First-principles data

Zn$_{4}$ScLa$_{3}$ (P4/mmm); r²SCAN+SOC; D(E) averaged from about 0.4 eV below to about 0.4 eV above E$_{F}$: 0.934 states/eV per atom
IrPt (P4/nmm), Rh substituting for Ir, 1 in 16; MACE-MPA-0 (machine-learned potential); energy of substitution: -0.11 eV
Ba5Se4Te (Immm); r2SCAN meta-GGA; calculated VBM–CBM gap: 2.19 eV
SrCo2GeP (I4mm); HSE06 hybrid DFT; D(E) averaged from about 0.4 eV below to about 0.4 eV above E$_{F}$: 0.291 states/eV per atom
ZrCaN$_{2}$ (R-3m), neutral N vacancy, 28-atom supercell, elemental reference states; r2SCAN meta-GGA; ΔE$_{f}$: 3.79 eV
Ag2In3 (P4/mbm), (100) surface, 7.5 Å film; PET-OMat-S (machine-learned potential); surface energy σ: 0.44 J/m^2
AgTlO2 (R-3m), (11-20) surface, 6.9 Å film; HSE06 hybrid DFT; calculated lowest direct band-gap energy E$_{dir}$: 1.077 eV
AgCs$_{2}$Cl$_{7}$ (010) (I4/mmm), 3.8 Å thick; HISS; calculated lowest direct band-gap energy E$_{dir}$: 2.113 eV
Cu$_{2}$UAs$_{2}$ (11-20) (P-3m1), 6.0 Å thick; DFT (PBEsol); magnetic moment: 0.40 Bohr magnetons per atom
Ba2FeTaO6 (Fm-3m), neutral Fe-on-Ta antisite, 40-atom cell; r²SCAN+rVV10 (remark: not the ground state); total spin moment per cell: 23 μ_B; maximum spin magnetic moment on a single atom: 4.102 μ_B
Cu$_{2}$CaO$_{3}$ (Pmmn), Li atom occupying a Ca lattice site, sublattice concentration 1/8; SOGGA (remark: doubtful: it includes the strain energy of another functional's geometry); energy of substitution: 2.74 eV
Mg3AgZn8 (P3m1), neutral Zn vacancy (site 2 of 4), 36-atom cell, from the pure elements; HSE06 hybrid DFT (remark: doubtful: it includes the strain energy of another functional's geometry); ΔE$_{f}$: 0.37 eV